Calculated properties

Task: estimate the WC result for BeCdHgTe3 (Cm).
Answer: computed direct band gap 0.641 eV

Q: What does DFT (r2SCAN) give for a (11-20)-oriented Fe5Pt surface (R-3m) (5.8 Å film) (remark: not the ground state)?
A: The mean nearest-neighbour distance is 2.402 Å, the film thickness measured between the outermost atomic centers is 4.738 Å and the min. internuclear distance is 2.343 Å.

Q: What does PET-OMat-S (machine-learned potential) give for Cu2Cd3HgGa2Se8 (C2)?
A: The B_0 is 50 GPa.

Task: estimate the DFT (r2SCAN) result for Fe substituting for Ag in AgAlS2 (P3m1) (1 in 9).
Answer: energy of substitution 1.11 eV